Crystal	Symmetry	Case	Method	me* [m₀]
Cs2Tl2Br3Cl3	Fmm2	+1.6% uniaxial strain along [010], other dimensions held	DFT (r2SCAN)	0.29
Cd4Zn2Se3Te3	Cm	-	GLLB-SC	0.09
HfSiC2	P63mc	-	DFT (PBEsol)	0.90
SnGeO4	Pnc2	-3% biaxial strain in the (001) plane	DFT (r2SCAN)	0.24
ZnSnO3	R32	-	DFT (LDA)	0.17
Na3AuI4	R-3m	-	DFT (PBEsol)	0.28
SrAl2ZrO6	R32	-	DFT (PBEsol)	1.79
AlScN2	P3m1	-	r2SCAN+rVV10	0.41
Al4Se3S	P3m1	on the lattice of Ga4Se3S	DFT (LDA)	0.48
Ba3ZrTi2O9	Pmm2	at 10 GPa	PW91	0.96
InYAl2N4	P-42m	-	rev-vdW-DF2	0.21
Zn4S3Se	Pm	-	mBJ	0.25